DFT results

r2SCAN on HSE06 geometries predicts that a defect pair of a Lu dopant on a Hf site and a F dopant on an O site in baddeleyite-type HfO$_{2}$ (charge +1, spin 1/2, on the O site with 3 Hf at a mean 2.08 Å, about C1 symmetry, nucleus: Hf with 7 O at 2.04 to 2.24 Å, 2.15 Å from the atom with the most spin) has a net spin on the atom (in its Voronoi cell) of -0.012 electrons.